Q: What does LDA give for ZrTi2SnTe8 [C2/m] (-1.5% uniaxial strain along [010])?
A: The N(E) within ~0.4 eV of E$_F$ is 0.515 states/eV per atom.

Task: estimate the PBE+D3(BJ) result for Bi$_2$InSbTe$_6$ [R3m, rhombohedral] (-2.4% biaxial strain in the (0001) plane) (remark: doubtful).
Answer: N(E) within ~0.2 eV of E$_F$ 0.091 states/eV per atom

Task: estimate the PET-OMat-S (machine-learned potential) result for Mn$_3$CuAs$_2$ [P4mm, tetragonal] (+2.4% uniaxial strain along [110]).
Answer: E$_{strained}$ − E$_{unstrained}$ 3.866 meV/atom and uniaxial stress σ (positive in tension) 3.586 GPa

Q: What does PET-MAD-S 1.6 (machine-learned potential) give for SiGe [Pmma] (+2.4% biaxial strain in the (100) plane, other dimensions held)?
A: The wavenumber of the lowest-lying optical phonon at the Brillouin zone centre (negative if imaginary) is 115.9 1/cm.